1. the aqueous reaction HF + Ga(NH2)2(NH3)(NHGa(NH2)2(NH3)) → GaF(NH2)2(NH3) + Ga(NH2)3(NH3), undissociated molecules at 1 mol/L in pure water, no explicit solvent: DLPNO-CCSD(T)/CBS//B3LYP-D4 plus ωB97M-V/SMD solvation (remark: checked against only a few measurements; the continuum hydrates HF too weakly) Δ_rG(25 °C) -70.9 kJ/mol